1. gaseous GaEtCl2⁺, doublet, cation of: dichloro(ethyl)gallium: ωB97X-D3(BJ) Ga-C distance (center to ligand) 2.225 Å, Ga-Cl distance (center to ligand) 2.062 Å, C-Ga-Cl angle 108 degrees, Cl-Ga-Cl angle 144 degrees
2. gaseous GaMeBr2, name: dibromo(methyl)gallium: ωB97X-D3(BJ) Ga-C distance 1.944 Å, Ga-Br distance (center to ligand) 2.273 Å, Br-Ga-Br angle 114 degrees, smallest Br-Ga-C angle 122 degrees, largest Br-Ga-C angle 123 degrees
3. gaseous GaMe2(OAc): PBE0-D3(BJ) Ga-C distance (centre to ligand) 1.944 Å, Ga-O distance (centre to ligand) 2.033 Å, intrinsic atomic orbital charge on the central Ga 1.05 e, Bader charge on the central Ga 1.51 e
4. gaseous GaMe2(OiPr)⁺, doublet, cation of: isopropoxodimethylgallium: ωB97X-D3(BJ) Ga-C distance (center to ligand) 1.927 Å, Ga-O distance 2.010 Å, C-Ga-C angle 152 degrees, smallest C-Ga-O angle 103 degrees, largest C-Ga-O angle 104 degrees
5. gaseous GaMe2(OPh), name: dimethyl(phenoxo)gallium: ωB97X-D3(BJ) Ga-C distance (center to ligand) 1.950 Å, Ga-O distance 1.819 Å, C-Ga-C angle 134 degrees, smallest C-Ga-O angle 111 degrees, largest C-Ga-O angle 116 degrees
6. transition state for the gas-phase ligand-exchange reaction Ga(CH₃)₃ + SiH₂Cl₂ → Ga(CH₃)₂Cl + SiH₂ClCH₃, singlet pathway: ωB97X-D3(BJ) Ga-C distance (breaking bond) 2.24 Å, Ga-C Mayer bond order (breaking bond) 0.39, Si-Cl distance (breaking bond) 2.31 Å, Si-Cl Mayer bond order (breaking bond) 0.68, Ga-Cl distance (forming bond) 2.33 Å, Ga-Cl Mayer bond order (forming bond) 0.54
7. gaseous GaMe2(StBu): PBE0-D3(BJ) Ga-C distance (centre to ligand) 1.959 Å, Ga-S distance (centre to ligand) 2.196 Å, intrinsic atomic orbital charge on the central Ga 0.76 e, Bader charge on the central Ga 1.28 e
8. gaseous Ga(C5Me5), name: (pentamethylcyclopentadienyl)gallium: ωB97X-D3(BJ) Ga-C distance (center to ligand) 2.362 Å
9. gaseous GaEt, name: ethylgallium: ωB97X-D3(BJ) Ga-C distance (center to ligand) 2.031 Å
10. vapor-phase ligand metathesis of Ga(CH₃)₃ with SiH₂I₂ giving Ga(CH₃)₂I and SiH₂ICH₃: ωB97X-D3(BJ) Ga-C distance (reacting bond in the first reactant) 1.97 Å, Ga-C Mayer bond order (reacting bond in the first reactant) 1.03, Hirshfeld charge on the Ga in the first reactant 0.52 e, Si-I distance (reacting bond in the second reactant) 2.41 Å, Si-I Mayer bond order (reacting bond in the second reactant) 1.18, Hirshfeld charge on the Si in the second reactant 0.24 e
11. gaseous GaMe(OH)2: PBE0-D3(BJ) Ga-C distance (centre to ligand) 1.934 Å, shortest Ga-O distance (centre to ligand) 1.775 Å, longest Ga-O distance (centre to ligand) 1.785 Å, intrinsic atomic orbital charge on the central Ga 1.17 e, Bader charge on the central Ga 1.65 e
12. gaseous GaMe(hfac), name: (hexafluoroacetylacetonato)(methyl)gallium: ωB97X-D3(BJ) Ga-C distance (center to ligand) 1.923 Å, Ga-O distance (center to ligand) 1.804 Å, smallest C-Ga-O angle 127 degrees, largest C-Ga-O angle 128 degrees, O-Ga-O angle 105 degrees
13. gaseous [GaMe2(OH)]2: PBE0-D3(BJ) Ga-C distance (centre to ligand) 1.954 Å, Ga-O distance (centre to ligand) 1.972 Å, intrinsic atomic orbital charge on the central Ga 1.01 e, Bader charge on the central Ga 1.55 e, distance between the two central atoms 2.961 Å
14. gaseous GaEt3(NH3): PBE0-D3(BJ) Ga-C distance (centre to ligand) 1.991 Å, Ga-N distance (centre to ligand) 2.194 Å, intrinsic atomic orbital charge on the central Ga 0.78 e, Bader charge on the central Ga 1.34 e
15. gaseous [GaMe2(OEt)]2: PBE0-D3(BJ) Ga-C distance (centre to ligand) 1.956 Å, Ga-O distance (centre to ligand) 1.961 Å, intrinsic atomic orbital charge on the central Ga 0.97 e, Bader charge on the central Ga 1.54 e, distance between the two central atoms 2.972 Å